First-principles data

At the LDA+SOC level, B2 AgMg (space group Pm-3m, #221) shows an average DOS within approximately ±0.2 eV of the Fermi level of 0.287 states/eV per atom and an average vF of 12.87 10⁵ m/s.